{"formula": "Sc3Nb2Si3", "sg": "P6_3/mcm, No. 193", "xc": "r²SCAN", "average formation energy E_f for a vacancy set [eV]": 2.78}
{"formula": "CaAlSi2", "sg": "P-3m1", "xc": "r2SCANh", "average formation energy E_f for a vacancy set [eV]": 1.26}
{"formula": "Nb2CuZn2Al", "sg": "C2/m, No. 12", "xc": "r²SCAN", "average formation energy E_f for a vacancy set [eV]": 2.35}
{"formula": "ScMoGe", "sg": "P-62m", "xc": "r²SCAN", "average formation energy E_f for a vacancy set [eV]": 1.94}
{"formula": "Ca4AuSb2", "sg": "I-42d, No. 122", "xc": "r²SCAN", "average formation energy E_f for a vacancy set [eV]": 0.91}
{"formula": "Ca2YTh3Sb6", "sg": "P-31m", "xc": "r²SCAN", "average formation energy E_f for a vacancy set [eV]": 2.37}
{"formula": "Nb3MoCo2Ni2Si4", "sg": "Pm", "xc": "r²SCAN", "average formation energy E_f for a vacancy set [eV]": 1.97}
{"formula": "V2TcFe", "sg": "Fm-3m", "xc": "r²SCAN", "average formation energy E_f for a vacancy set [eV]": 2.48}
{"formula": "MnFe5Al6", "sg": "Cmmm, No. 65", "xc": "r²SCAN", "average formation energy E_f for a vacancy set [eV]": 1.66}
{"formula": "ScTiGe", "sg": "P4/nmm, No. 129", "xc": "GGA-PBEsol", "average formation energy E_f for a vacancy set [eV]": 2.45}
{"formula": "Ti2Mn3Co", "sg": "P6_3/mmc, No. 194", "xc": "r²SCAN", "average formation energy E_f for a vacancy set [eV]": 2.15}
{"formula": "HfZrGe", "sg": "P4/mbm", "xc": "r²SCAN", "average formation energy E_f for a vacancy set [eV]": 3.22}
{"formula": "ZrAl", "sg": "P4/mmm, No. 123", "xc": "r²SCAN", "average formation energy E_f for a vacancy set [eV]": 1.82}
{"formula": "Y2Sc3Si4", "sg": "Pnma", "xc": "LDA", "average formation energy E_f for a vacancy set [eV]": 2.01}
{"formula": "Sc2MoSi2", "sg": "P4/mbm", "xc": "GGA-PBEsol", "average formation energy E_f for a vacancy set [eV]": 2.89}
{"formula": "TbY3Al8", "sg": "R3m, No. 160", "xc": "r²SCAN", "average formation energy E_f for a vacancy set [eV]": 1.76}
{"formula": "Ba4PdPt3Si4", "sg": "P-6m2, No. 187", "xc": "r²SCAN", "average formation energy E_f for a vacancy set [eV]": 1.18}
{"formula": "Nb3Mn2Si3", "sg": "Cmcm, No. 63", "xc": "r²SCAN", "average formation energy E_f for a vacancy set [eV]": 1.68}
{"formula": "Hf2MnAl3", "sg": "R-3m, No. 166", "xc": "r²SCAN", "average formation energy E_f for a vacancy set [eV]": 2.22}
{"formula": "Ta3NbNi2", "sg": "Fmm2, No. 42", "xc": "r²SCAN", "average formation energy E_f for a vacancy set [eV]": 2.77}
{"formula": "TiV2Tc2", "sg": "R-3m", "xc": "r²SCAN", "average formation energy E_f for a vacancy set [eV]": 2.75}
{"formula": "ThCoGe", "sg": "P6_3/mmc, No. 194", "xc": "r²SCAN", "average formation energy E_f for a vacancy set [eV]": 1.66}
{"formula": "Fe2Co", "sg": "P-3m1", "xc": "r²SCAN", "average formation energy E_f for a vacancy set [eV]": 1.88}
{"formula": "η2-CuAl", "xc": "r²SCAN", "average formation energy E_f for a vacancy set [eV]": 0.74}
{"formula": "MoCrAl3Si", "sg": "P4mm", "xc": "r²SCAN", "average formation energy E_f for a vacancy set [eV]": 1.70}
{"formula": "ZrBeSi", "sg": "P6_3/mmc, No. 194", "xc": "r²SCAN", "average formation energy E_f for a vacancy set [eV]": 2.58}
{"formula": "CaCuAl", "sg": "Imma", "xc": "r²SCAN", "average formation energy E_f for a vacancy set [eV]": 1.19}
{"formula": "Ti2MnFe", "sg": "Fm-3m, No. 225", "xc": "r²SCAN", "average formation energy E_f for a vacancy set [eV]": 1.42}
{"formula": "Sr53Sn27", "sg": "F-43m, No. 216", "xc": "r²SCAN", "average formation energy E_f for a vacancy set [eV]": 1.57}
{"formula": "Ba3Rh4Zn4", "sg": "I-43m, No. 217", "xc": "r²SCAN", "average formation energy E_f for a vacancy set [eV]": 1.60}
{"formula": "Zr3Sn", "sg": "Pm-3m, No. 221", "xc": "r²SCAN", "average formation energy E_f for a vacancy set [eV]": 1.66}
{"formula": "Zr3Ni", "sg": "Pnma, No. 62", "xc": "r²SCAN", "average formation energy E_f for a vacancy set [eV]": 1.37}